First-principles data

β-Si3N4 (P63/m), Hg on Si's site, charge -1, spin 1/2, about Cs symmetry, nucleus: Si with 4 N at 1.68 to 1.74 Å, 1.68 Å from the atom with the most spin; PBEsol on HSE06 geometries (remark: the isotropic part lacks core polarization); ²⁹Si a_iso 12.6 MHz; silicon-29 dipolar hyperfine coupling constant (A∥ − A_iso)/2 -1.29 MHz